| compound | symmetry | theory | remark | total magnetic moment per atom [μB/atom] |
|---|---|---|---|---|
| B2 MnZn | Pm-3m | r²SCAN | - | 0.00 |
| Ba3PdCd3 | Imm2, orthorhombic | GGA-PBEsol | - | 0.00 |
| TbBi2O4Cl | P4/mmm, tetragonal | r2SCAN+D4 | 4f moments left out | 0.00 |
| Cu12RhO4(PO4)3 | P1 | r²SCAN | the magnetic order is undecided | 0.04 |
| Ho3Te2 | Pnma | r²SCAN | 4f moments left out | 0.00 |
| LaPtSi2 | Cmcm, orthorhombic | r²SCAN | - | 0.00 |
| In7TiV8O32 | C2/m | HSE | the magnetic order is undecided | 0.02 |
| Mo16CoNi31 | Fmm2, orthorhombic | r²SCAN | the magnetic order is undecided | 0.00 |
| NaGdO2 | I4_1/amd, tetragonal | r²SCAN | - | 0.00 |
| RbEr2Cu3Se5 | Cmcm | r2SCAN+rVV10 | 4f moments left out | 0.00 |
| La3Pd4Ga4 | Immm, orthorhombic | r²SCAN | - | 0.00 |
| LaYTe3 | Fddd, orthorhombic | HSE | - | 0.00 |
| Y7InV8O32 | I-4, tetragonal | r²SCAN | - | 0.00 |
| NaBaScSi2O7 | P2_1/m, monoclinic | r2SCAN+rVV10 | - | 0.00 |
| LiSn3Te4 | Cmmm, orthorhombic | r2SCAN+rVV10 | - | 0.00 |
| PrPd3Zn2 | P6/mmm, hexagonal | r²SCAN | 4f moments left out | 0.00 |
| ZrAuAl | Pnma, orthorhombic | r²SCAN | - | 0.18 |
| WO3 | R3c, rhombohedral | r²SCAN | - | 0.00 |
| AgIrTe4 | P2_1/c, monoclinic | r²SCAN | - | 0.00 |
| NiIrCl6 | C2, monoclinic | r2SCAN+rVV10 | - | 0.12 |
| Fe5Ni4 | I4/mmm, tetragonal | r²SCAN | - | 1.87 |
| BaGa2GeS6 | P1 | r²SCAN | - | 0.00 |
| PaMnSi2 | Cmcm, orthorhombic | r²SCAN | - | 0.00 |
| CdAsP | C2, monoclinic | r2SCAN+rVV10 | - | 0.00 |